formula  method  remark  density of states within about 0.4 eV of the Fermi level [states/eV per atom]
Cr3Si-type V3Ni  PBEsol  doubtful  1.243